First-principles data

Calculations on Ag<sub>C</sub> in 3C-SiC (q = +3, n<sub>def</sub> = 1 × 10²⁰ cm⁻³, no scattering by free carriers) with PBEsol (partly with r²SCAN force constants) + T-matrix and Boltzmann transport (remark: the same calculation in r2SCAN missed its lab check on dopants that give free carriers; the defect's scattering is probably a little low; from a small supercell, whose images affect the defect strongly) yield an average phonon-defect scattering rate at 2 THz of 570 ns⁻¹, an average phonon-defect scattering rate at 3 THz of 10 ns⁻¹, an average phonon-defect scattering rate at 4 THz of 12 ns⁻¹, an average phonon-defect scattering rate at 6 THz of 40 ns⁻¹, an average phonon-defect scattering rate at 8 THz of 130 ns⁻¹ and an average phonon-defect scattering rate at 12 THz of 150 ns⁻¹. Calculations on the gallium monovacancy (V_Ga) in β-Ga<sub>2</sub>O<sub>3</sub> (octahedrally coordinated Ga site, q = -3, defect density 1e20 cm⁻³, without phonon-carrier scattering) with HSE06 (partly with r²SCAN force constants) + T-matrix and Boltzmann transport (remark: the same calculation in r2SCAN missed its lab check on dopants that give free carriers; the defect's scattering is probably a little low; a lower structure may have been missed; this charge state may not be the stable one) yield an average phonon-defect scattering rate at 1.5 THz of 5.9 ns⁻¹, an average phonon-defect scattering rate at 2 THz of 25 ns⁻¹, an average phonon-defect scattering rate at 3 THz of 120 ns⁻¹, an average phonon-defect scattering rate at 4 THz of 130 ns⁻¹ and an average phonon-defect scattering rate at 6 THz of 150 ns⁻¹. Calculations on As<sub>N</sub> in GaN (defect charge +1, spin moment 1 μ<sub>B</sub>, 1×10²⁰ defects per cm³, phonon-electron scattering not included) with r²SCAN + T-matrix and Boltzmann transport (remark: this method missed its lab check on dopants that give free carriers; the defect's scattering is probably a little low; leaves out scattering by the defect's spin or reorientation; rough, as its electronic state depends on the k-points; sensitive to a small gap between the defect's levels) yield an average phonon-defect scattering rate at 1 THz of 0.35 ns⁻¹, an average phonon-defect scattering rate at 1.5 THz of 2.1 ns⁻¹, an average phonon-defect scattering rate at 2 THz of 8.6 ns⁻¹, an average phonon-defect scattering rate at 3 THz of 140 ns⁻¹, an average phonon-defect scattering rate at 4 THz of 120 ns⁻¹ and an average phonon-defect scattering rate at 6 THz of 77 ns⁻¹. Calculations on Ca<sub>Si</sub> in β-Si<sub>3</sub>N<sub>4</sub> (q = -2, n<sub>def</sub> = 1 × 10²⁰ cm⁻³, no scattering by free carriers) with PBEsol (partly with r²SCAN force constants) + T-matrix and Boltzmann transport (remark: the same calculation in r2SCAN missed its lab check on dopants that give free carriers; the defect's scattering is probably a little low; this method makes the pure crystal's conductivity far too high) yield an average phonon-defect scattering rate at 2 THz of 15 ns⁻¹, an average phonon-defect scattering rate at 3 THz of 260 ns⁻¹, an average phonon-defect scattering rate at 4 THz of 240 ns⁻¹, an average phonon-defect scattering rate at 6 THz of 240 ns⁻¹, an average phonon-defect scattering rate at 8 THz of 200 ns⁻¹ and an average phonon-defect scattering rate at 12 THz of 150 ns⁻¹.